Calculated properties

Within r2SCAN with spin–orbit coupling, ScCuTe$_2$ (P$\bar{4}$2$_1$m) is found to have a valence spin splitting of 0.00 meV, a valence spin splitting coefficient α of 0.09 eV Å and a conduction spin splitting of 0.00 meV. ordered Cs$_{0.5}$Rb$_{1.5}$InBr$_3$ (C2/m) was studied in r2SCAN with spin–orbit coupling, where its valence spin splitting equals 0.00 meV, its valence spin splitting coefficient α equals 0.00 eV Å, its conduction spin splitting equals 0.00 meV and its conduction spin splitting coefficient α equals 0.00 eV Å.